First-principles data

1. polar orthorhombic hafnium dioxide (Pca21), C atom occupying an O lattice site neighboring a F atom occupying an O lattice site, charge +2, spin 1/2, on the O site with 3 Hf at a mean 2.10 Å and the O site with 3 Hf at a mean 2.10 Å, about C1 symmetry, nucleus: O with 1 C at 1.43 Å and 2 Hf at 2.06 to 2.19 Å, 1.43 Å from the atom with the most spin: HSE06 (remark: the electron may be partly the host's own) ¹⁷O A-tensor eigenvalue of smallest magnitude 5.23 MHz, principal component of A(¹⁷O) with the second-largest magnitude 6.67 MHz, principal component of A(¹⁷O) with the largest absolute value -63.3 MHz, core correction A1c to the ¹⁷O Fermi-contact hyperfine coupling 18.4 MHz
2. Si2N2O (disilicon dinitride oxide), N primary knock-on atom (PKA), sinoite-type, a > b > c, coordinated by 3 Si, 200-atom cell, T = 0 K, initial velocity along [-0.36 -1 0.1], 69° from a bond vector toward a neighbor, aimed to miss the O atom 4.1 Å ahead by 0.2 Å, one run at a recoil energy of 17.2 eV: PBEsol on r2SCAN geometries (remark: not checked against measurements) excess potential energy ΔE_pot over the pristine lattice at the trajectory's highest-energy snapshot 14.34 eV
3. gas-phase oxidative addition CoCp(CO) + GeH4 → CoH(GeH3)Cp(CO): r2SCAN-D4//ωB97X-D3(BJ) (remark: the same calculation in ωB97M-V missed its lab check on transition metals' reaction enthalpies) enthalpy of reaction at 298 K -119.6 kJ mol⁻¹
4. reaction H2* → 2 H* on Ni-terminated δ-Ni2Si(100) (axes b < a < c) precovered with 13.4 Si per nm², supercell area of 1.05 nm²: harmonic transition-state theory on RPBE//rev-vdW-DF2 (remark: the surface itself rearranges) log10 of the backward rate constant in site⁻¹ s⁻¹ at 300 °C and unit coverages -4.3
5. reaction Pt(CH3)3(Cp)* → Pt(CH3)3* + (Cp)* on Si-terminated PtSi(011) (axes b < a < c) precovered with 15.8 Si per nm², supercell area of 1.58 nm²: RPBE//rev-vdW-DF2 (remark: the search may have missed a lower arrangement of the layer; the clean surface's value is doubtful; DFT didn't follow the whole path; it binds differently on the clean surface) difference in gas-referenced transition-state energy between the covered and clean surfaces (covered − clean) 0.33 eV
6. SiH2CH3/Si-terminated NbSi2(10-12) with an Nb precoverage of 16.9 nm⁻², supercell area of 1.53 nm²: rev-vdW-DF2 (remark: this method missed its lab check on clean surfaces; the surface itself rearranges; the layer rearranges into a lower form than its reference; an adsorbed state may be short-lived; the layer is metastable) formation energy w.r.t. CH4(g) + SiH4(g) + H2(g) -2.02 eV, E_ads − E_ads(clean surface), positive if weaker -1.17 eV
7. gallium zinc oxide (amorphous, 1 Ga per 1 Zn), Zn atom (bonded to 4 O; 3.10 Å from the defect) at interstitial H (charge +1; as a hydroxyl; nearest metals Ga at 2.4 Å, Ga at 2.5 Å, Zn at 2.8 Å, Zn at 2.8 Å and Ga at 3.0 Å): LAK on r2SCAN geometries (remark: such values missed their lab check; a learned potential made the glass) nuclear quadrupole coupling constant C_Q of ⁶⁷Zn 5.8 MHz
8. A-lanthanum(III) oxide, F atom occupying an O lattice site, 6-fold La-coordinated O site, mean distance 2.73 Å, total magnetic moment 0 μB for q = +1 and 1 μB for q = 0: r2SCAN (remark: such values missed their lab check) lattice relaxation energy in charge state +1, starting from the relaxed structure of charge state 0 0.85 eV, Huang–Rhys S of the final charge state +1 after a vertical transition at the geometry of charge state 0 23, ħΩ (charge +1, +1/0 configuration coordinate) 30 meV, ħΩ (charge 0, +1/0 configuration coordinate) 24 meV
9. low-cristobalite SiO2(101) with 4.9 single silanol groups per square nanometre, reaction O-Fe(C5H5)* + NH3 → O-Fe(NH2)* + CpH (co-reactant's ligand exchange; following O-H* + FeCp2 → O-Fe(C5H5)* + CpH; the grafted Fe is bonded to one O and one OH of the surface), 1.63 nm² supercell: r2SCAN+rVV10 (remark: not checked against measurements) reactant adsorption energy (negative if bound) -0.95 eV, energy of the separated products relative to the separated reactants 0.74 eV, ΔE_rxn from the separated reactants to the separated products, at the most favourable site found 0.68 eV, reaction energy excluding product desorption (separated reactants to adsorbed products) -0.42 eV, desorption energy of the gas-phase product 1.16 eV
10. Sc in place of one Nb atom 4.6 Å below the Nb(110) surface: rev-vdW-DF2 (remark: this method missed its lab check on pure metals) substitution energy of Sc for Nb relative to bulk Sc and bulk Nb 0.60 eV
11. dissociation of adsorbed CH4 into adsorbed CH3 and H on Ir(100): harmonic transition-state theory on optB88-vdW//rev-vdW-DF2 (remark: the same calculation in rev-vdW-DF2 missed its lab check on barriers) log10 k_fwd (s⁻¹) at 200 °C 7.1, log10 k_fwd (s⁻¹) at 300 °C 7.8, log10 k_fwd (s⁻¹) at 400 °C 8.2, log10 of the backward rate constant in site⁻¹ s⁻¹ at 300 °C and unit coverages 7.5, log10 γ at 300 °C, γ = reaction probability per gas-surface collision -3.2
12. gas-phase ion-pair formation e⁻ + TeCl(OSiMe3) → TeCl⁻ + OSiMe3⁺ (rearranged) + e⁻: r2SCAN-D4//ωB97X-D3(BJ) (remark: not checked against measurements) thermodynamic threshold (T = 0 K) 6.58 eV
13. bare Al(111), ordered monolayer of the sulfonic acid C18H38O3S (R-SO3H → RSO3* + ½ H2, R = octadecyl), 4.15 molecules per nm², 2 per cell: BEEF-vdW on rev-vdW-DF2 geometries (remark: not checked against measurements) work function of the unfunctionalized surface 4.27 eV
14. single adsorbed tungsten atom on (111)-oriented rhodium strained 1.5% in biaxial tension: PBEsol (remark: the same calculation in r2SCAN+rVV10 missed its lab check on metal adatoms) Eb of the adatom relative to the free atom (negative = bound) -7.455 eV
15. HfZrO4 (hafnium zirconate) (Pc), Mg atom occupying a Hf lattice site neighboring a W atom occupying a Hf lattice site, polar orthorhombic phase, Hf and Zr in alternate (001) planes, charge +1, spin 1/2, about C1 symmetry, nucleus: O with 2 Zr at 2.06 to 2.18 Å, 1 Hf at 2.07 Å and 1 Mg at 2.38 Å, 2.81 Å from the atom with the most spin: HSE06 p contribution to the site's PAW-sphere spin magnetisation 0.019 electrons
16. wurtzite GaN (P63mc), Li on Ga's site next to S on N's site, charge +1, spin 1, about Cs symmetry, nucleus: S with 3 Ga at 2.26 to 2.29 Å and 1 Li at 2.29 Å, part of the defect, 3.13 Å from the atom with the most spin: r2SCAN on HSE06 geometries (remark: the isotropic part lacks core polarization) isotropic hyperfine parameter a for ³³S 16.5 MHz, dipolar part T of the ³³S hyperfine tensor (A∥ = A_iso + 2T) 3.05 MHz